Computed values

## Ni2CuAl3 (P4mm, tetragonal), neutral Ni_Cu defect, calculated in a cell of 24 atoms
DFT-PBEsol results
mean radial shift ⟨Δr⟩ of the defect's first neighbours (negative if inward): -0.010 Å
largest atomic shift in the host crystal: 0.089 Å

## ordered Ta0.5Nb0.5As0.5P0.5 (Cm, monoclinic)
PET-OMat-S (machine-learned potential) results
mean atomic volume: 17 Å³ per atom

## B1 hafnium(IV) carbide
DFT (LDA) results
cell parameter a: 4.579 Å
density: 13.18 g/cm3
nearest-neighbor distance averaged over all atoms: 2.289 Å
minimum atomic pair distance r_min: 2.289 Å
lab value: a = 4.635 Å, density 12.6 g/cm³ (theoretical density)

## CsBiF6 (caesium hexafluorobismuthate) (R-3, rhombohedral)
DFT (LDA) results
electron effective mass: 0.92 m_e

## HfTa2C3 (Immm, orthorhombic)
WC results
density of states within about 0.4 eV of the Fermi energy: 0.280 states/eV per atom

## TaWC2 (Pmm2, orthorhombic), neutral Va_Ta defect, calculated in a cell of 32 atoms
DFT-PBE results
density of states within about 0.4 eV of the Fermi energy: 0.460 states/eV per atom

## WSSe (P3m1, trigonal), P_Se defect (site 1 of 4), 1 out of 12
AM05 results
remark: doubtful: it includes the strain energy of another functional's geometry
substitution energy: 1.2 eV

## Ti2CN (P4/mmm, tetragonal)
DFT (LDA) results
B_0: 309 GPa

## Sc2Ga3AlN6 (P3m1, trigonal)
DFT-r2SCAN results
remark: doubtful: it includes the strain energy of another functional's geometry
ΔH_f: -1.0 eV atom⁻¹

## HfNbCN (R3m, rhombohedral)
DFT-PBE results
mean atomic volume: 12 Å³ per atom

## CoCuSi4 (R-3m, rhombohedral), (11-20)-oriented surface, 3.9-Å-thick slab
DFT-PBEsol results
density of states within about 0.2 eV of the Fermi energy: 0.392 states/eV per atom

## ferroelectric LiTaO3 (R3c), (11-20) surface, 7.7 Å film
DFT-PBEsol results
IP: 7.0 eV

## In3AlAs4 (Cm), (010) surface, 10.5 Å film
revTPSS results
remark: doubtful: it includes the strain energy of another functional's geometry
E_surf: 0.5 J m⁻²

## HfTiZr2Si4O16 (C2)
DFT-PBE results
cell parameter a: 6.680 Å
unit-cell parameter b: 10.55 Å
lattice parameter c: 6.680 Å

## Co4Pd (Immm, orthorhombic)
DFT-PBE results
ΔH_f: 0.0 eV atom⁻¹

## SnPtS2Se2 (P3m1, trigonal), neutral Va_S defect (next to 3 Sn), supercell size: 24 atoms, reference: pure elements
PET-MAD-S 1.6 (machine-learned potential) results
remark: doubtful: it includes the strain energy of another functional's geometry
E_f: 1.9 eV